Computed values

Task: estimate the WC result for La$_3$O$_2$S in P$\bar{3}$m1.
Answer: density of electronic states g(E) within roughly 0.2 eV on either side of the Fermi level 0.444 states/eV per atom

Q: What does optB86b-vdW give for CmNi2 in Fd-3m (remark: not the ground state)?
A: The density of electronic states g(E) within roughly 0.2 eV on either side of the Fermi level is 0.416 states/eV per atom, the spin polarisation in the vicinity of the Fermi level is -11.28 % and the largest single-site spin moment (m$_{max}$) is 6.567 μ_B.

Task: estimate the r²SCAN result for SrCaPt$_3$Zn in R3m (at 15 GPa).
Answer: density of electronic states g(E) within roughly 0.2 eV on either side of the Fermi level 0.242 states/eV per atom

Task: estimate the HSEsol result for Fe5Li in P4/mmm.
Answer: density of electronic states g(E) within roughly 0.2 eV on either side of the Fermi level 0.501 states/eV per atom, spin polarisation in the vicinity of the Fermi level -55.29 % and largest single-site spin moment (m$_{max}$) 3.155 μ_B

Q: What does HSE06 give for HfZrAl$_4$ in F$\bar{4}$3m?
A: The density of electronic states g(E) within roughly 0.2 eV on either side of the Fermi level is 0.232 states/eV per atom, the isotropic shear modulus μ (Hill approximation) is 102.8 GPa, the Young's modulus (Voigt–Reuss–Hill average) is 241.3 GPa, the C$_{11}$ is 270.8 GPa, the C$_{12}$ is 49.39 GPa and the C$_{44}$ is 97.90 GPa.

Q: What does LDA give for Ta$_3$Ti$_2$CN$_4$ in P$\bar{6}$m2?
A: The density of electronic states g(E) within roughly 0.2 eV on either side of the Fermi level is 0.575 states/eV per atom and the largest single-site spin moment (m$_{max}$) is 0.000 μ_B.

Q: What does r²SCAN give for ZnZr$_3$ in P$\bar{6}$m2?
A: The density of electronic states g(E) within roughly 0.2 eV on either side of the Fermi level is 0.981 states/eV per atom, the ⟨v$_F$⟩ is 3.234 10⁵ m/s, the Drude plasma energy ħω_p averaged over directions is 4.116 eV, the Drude ħω_p (ab-plane component) is 4.410 eV, the c-axis Drude plasma frequency is 3.454 eV and the bulk resistivity × MFP, directional mean is 11.48 10⁻¹⁶ Ω m².

Q: What does GGA-PBEsol give for Zn$_2$LaSi$_2$ in P4/mmm?
A: The density of electronic states g(E) within roughly 0.2 eV on either side of the Fermi level is 0.329 states/eV per atom, the Drude plasma energy ħω_p averaged over directions is 5.208 eV, the Drude ħω_p (ab-plane component) is 5.226 eV, the c-axis Drude plasma frequency is 5.174 eV, the bulk resistivity × MFP, directional mean is 14.61 10⁻¹⁶ Ω m² and the ρλ perpendicular to the c-axis is 14.28 10⁻¹⁶ Ω m².